First-principles data

## GaAl₆P₇ in R3, neutral Cu at an interstitial site (Cuᵢ), 28 atoms/cell
r²SCAN results
maximum host-atom displacement: 0.070 angstrom

## Ni17Si in Amm2, close pair
r²SCAN results
electronic density of states near the Fermi level (within about 0.4 eV): 1.282 states/eV per atom
spin polarisation of the electronic states near the Fermi level: -71.63 %
net μ_spin per cell: 20.6 μB
largest local magnetic moment (spin contribution): 0.718 μB

## barium chromate(V) in R3̄m, La-on-Ba substitution (La_Ba) (6-fold site), 1-in-6 replacement
r²SCAN results
remark: doubtful
energy of substitution: -1.5 eV

## Mo₃Re₂S₇Te₃ in Cm, freestanding sheet, layer count 1
SOGGA results
remark: doubtful
ionization potential (IP): 4.9 eV

## TiNb₂B₂ in P4/mbm
MACE-MPA-0 (machine-learned potential) results
Hill shear modulus: 154.6 GPa
polycrystalline Young's modulus (Hill): 385.2 GPa
elastic stiffness c11: 424.4 GPa
elastic stiffness c12: 153.2 GPa
elastic stiffness c13: 170.6 GPa
elastic stiffness c33: 438.5 GPa

## Zr₂Pt₂Te₂SSe₅ in Pm
r²SCAN+rVV10 results
volume per atom: 25 Å3/atom

## Mo₃Ru in Pm3̄n
HSE12s results
electronic density of states near the Fermi level (within about 0.4 eV): 0.843 states/eV per atom

## TaMo2CN2 in P-6m2, (11-20) surface, 5.8 Å film
optB88-vdW results
E_vac − EF: 4.7 eV

## Fr₃CsH₄O₄ in P1
LDA results
remark: doubtful: it includes the strain energy of another functional's geometry
mixing energy relative to FrHO and CsHO in the Cmc21 structure: 1.085 meV atom⁻¹

## SnGe in Cm, neutral Ge vacancy defect (Vac_Ge) (next to 2 Ge and 2 Sn), supercell of 36 atoms, under tin-rich conditions
MACE-MPA-0 (machine-learned potential) results
E_f: 0.8 eV

## Y6Co2Zn in Immm, Ta substituting for Y (13-fold site), 1 in 24
r²SCAN results
energy of substitution: 1.1 eV

## Sc₄PdAg₃ in P4/mmm, (110) surface plane, 4.7 Å thin film
HSE06 results
E_vac − EF: 3.5 eV

## CdHgZn2Se4 in Pm
r²SCAN results
lattice parameter a: 6.909 angstrom
unit-cell parameter b: 4.158 angstrom
lattice parameter c: 7.193 angstrom

## BaAg2GeS4 in I222, (001) surface, 15.9 Å film
HSE06 results
surface energy per unit area: 0.3 J/m²

## Si₄C₃Sn in R3m
PET-OMat-S (machine-learned potential) results
Hill shear modulus: 87.82 GPa
polycrystalline Young's modulus (Hill): 216.2 GPa
elastic stiffness c11: 234.4 GPa
elastic stiffness c12: 58.76 GPa
elastic stiffness c13: 76.33 GPa
elastic stiffness c33: 332.3 GPa

## VTe₅, freestanding sheet
r²SCAN results
lattice parameter a: 3.934 angstrom
unit-cell parameter b: 13.64 angstrom
thickness between the outermost atoms: 5.029 angstrom